formula & space group & case & method & result \\
\hline
tetragonal SiZrO$_4$ & I$\bar{4}$m2, no. 119 & -3.6% (001) biaxial strain & SevenNet-l3i5 (machine-learned potential) & lowest optical phonon frequency at Γ (imaginary shown as negative) 131.7 cm-1 \\
rhombohedral SnZrO$_3$ & R3m, no. 160 & -0.5% (0001) biaxial strain & GGA-PBEsol & lowest optical phonon frequency at Γ (imaginary shown as negative) 137.5 cm-1; mean clamped-ion dielectric constant 5.972; mean long-wavelength refractive index 2.444; n$_e$ − n$_o$ -0.103 \\
Ba2OsH6 & Fm-3m & - & GGA-PBEsol & lowest optical phonon frequency at Γ (imaginary shown as negative) 100.2 cm-1; mean clamped-ion dielectric constant 4.610 \\
rhombohedral SnSiC$_2$ & R3m, no. 160 & +2.4% (0001) biaxial strain & RPBE+D3 & lowest optical phonon frequency at Γ (imaginary shown as negative) 167.9 cm-1 \\
rhombohedral ZrTi$_2$Hf$_2$N$_5$ & R3m, no. 160 & - & PET-MAD-S 1.6 (machine-learned potential) & lowest optical phonon frequency at Γ (imaginary shown as negative) 90.00 cm-1 \\
rhombohedral CaMg$_3$O$_8$ & R$\bar{3}$, no. 148 & - & SevenNet-l3i5 (machine-learned potential) & lowest optical phonon frequency at Γ (imaginary shown as negative) 150.5 cm-1 \\
InAl2N2As & P3m1 & - & PET-OMat-S (machine-learned potential) & lowest optical phonon frequency at Γ (imaginary shown as negative) 51.02 cm-1 \\
L12 Pt3Ag & Pm-3m & +1.5% biaxial strain in the (110) plane, other dimensions held & EAM (force field) & lowest optical phonon frequency at Γ (imaginary shown as negative) 86.59 cm-1 \\
monoclinic TaNb$_3$O$_8$ & P2/m, no. 10 & - & SevenNet-l3i5 (machine-learned potential) & lowest optical phonon frequency at Γ (imaginary shown as negative) 74.62 cm-1 \\
tetragonal Ge$_3$Si & P$\bar{4}$m2, no. 115 & uniaxial strain ∥ [001]: +2%, transverse dimensions constant & GFN1-xTB (tight binding) & lowest optical phonon frequency at Γ (imaginary shown as negative) 74.65 cm-1 \\
hexagonal silica & P6$_2$22, no. 180 & -3% (10$\bar{1}$0) biaxial strain & MACE-MPA-0 (machine-learned potential) & lowest optical phonon frequency at Γ (imaginary shown as negative) -113.2 cm-1 \\
orthorhombic CdPbSeTe & Pmm2, no. 25 & - & GGA-PBE & lowest optical phonon frequency at Γ (imaginary shown as negative) 30.28 cm-1; mean clamped-ion dielectric constant 8.342; mean long-wavelength refractive index 2.888 \\
hexagonal Ca$_3$Ag$_3$PSb$_2$ & P$\bar{6}$, no. 174 & - & GGA-PBEsol & lowest optical phonon frequency at Γ (imaginary shown as negative) 63.16 cm-1 \\
cubic Li$_2$VNbO$_6$ & Fm$\bar{3}$m, no. 225 & - & PET-OMat-S (machine-learned potential) & lowest optical phonon frequency at Γ (imaginary shown as negative) -274.5 cm-1 \\
trigonal InAlN$_2$ & P3m1, no. 156 & +1% (11$\bar{2}$0) biaxial strain & GGA-PBEsol & lowest optical phonon frequency at Γ (imaginary shown as negative) 142.2 cm-1 \\
gamma-CuTi-type TiAg & - & - & GGA-PBEsol & lowest optical phonon frequency at Γ (imaginary shown as negative) 97.67 cm-1 \\
orthorhombic Fe$_2$Co$_3$Ni$_3$ & Fmmm, no. 69 & - & PET-OMat-S (machine-learned potential) & lowest optical phonon frequency at Γ (imaginary shown as negative) 110.7 cm-1 \\
hcp titanium & - & applied [0001]–[1$\bar{1}$00] shear of +5.4% & MEAM (force field) & lowest optical phonon frequency at Γ (imaginary shown as negative) 167.0 cm-1 \\
trigonal ScInGa$_2$O$_6$ & P$\bar{3}$m1, no. 164 & - & GGA-PBEsol & lowest optical phonon frequency at Γ (imaginary shown as negative) 95.26 cm-1; mean clamped-ion dielectric constant 4.515; mean long-wavelength refractive index 2.125; n$_e$ − n$_o$ -0.017 \\
Na₂ThF₆ & P6̄2m & - & GGA-PBEsol & lowest optical phonon frequency at Γ (imaginary shown as negative) -50.50 cm-1; mean clamped-ion dielectric constant 2.400; mean long-wavelength refractive index 1.549; n$_e$ − n$_o$ 0.055 \\
tetragonal CoNiSi$_2$ & P4/mmm, no. 123 & -3.6% (100) biaxial strain & GFN1-xTB (tight binding) & lowest optical phonon frequency at Γ (imaginary shown as negative) 45.86 cm-1 \\
CeMg & Pm-3m & +2.4% uniaxial strain along [001], other dimensions held & PET-OMat-S (machine-learned potential) & lowest optical phonon frequency at Γ (imaginary shown as negative) 209.4 cm-1 \\
orthorhombic bismuth niobate & Cmmm, no. 65 & - & GGA-PBE & lowest optical phonon frequency at Γ (imaginary shown as negative) -205.5 cm-1 \\
Ca2VN3 & C2/c & - & GGA-PBEsol & lowest optical phonon frequency at Γ (imaginary shown as negative) 78.87 cm-1; mean clamped-ion dielectric constant 7.074; mean long-wavelength refractive index 2.660 \\
monoclinic YGa$_5$N$_6$ & P2/m, no. 10 & - & PET-OMAD-S (machine-learned potential) & lowest optical phonon frequency at Γ (imaginary shown as negative) -53.49 cm-1 \\
tetragonal strontium magnesium molybdate & I4/m, no. 87 & uniaxial strain ∥ [100]: +2.4%, transverse dimensions constant & GGA-PBEsol & lowest optical phonon frequency at Γ (imaginary shown as negative) -57.13 cm-1 \\
monoclinic HfVMo$_2$ & P2/m, no. 10 & - & SevenNet-l3i5 (machine-learned potential) & lowest optical phonon frequency at Γ (imaginary shown as negative) 96.09 cm-1 \\
rhombohedral boron subphosphide & R$\bar{3}$m, no. 166 & at p = 6 GPa & LDA & lowest optical phonon frequency at Γ (imaginary shown as negative) 332.3 cm-1 \\
hexagonal Zr$_4$CdGeC$_2$ & P$\bar{6}$m2, no. 187 & - & PET-MAD-S 1.6 (machine-learned potential) & lowest optical phonon frequency at Γ (imaginary shown as negative) 60.95 cm-1 \\
GeBi2Te4 & - & sheet, +1.6% biaxial strain in its plane & GGA-PBEsol & lowest optical phonon frequency at Γ (imaginary shown as negative) 30.88 cm-1 \\
NaYF4 & R-3m & +1% uniaxial strain along [0001] & PET-MAD-S 1.6 (machine-learned potential) & lowest optical phonon frequency at Γ (imaginary shown as negative) 111.6 cm-1 \\
CdZnS2 & P-4m2 & on the lattice of CdZnSe2 & CHGNet 0.3.0 (machine-learned potential) & lowest optical phonon frequency at Γ (imaginary shown as negative) 56.42 cm-1 \\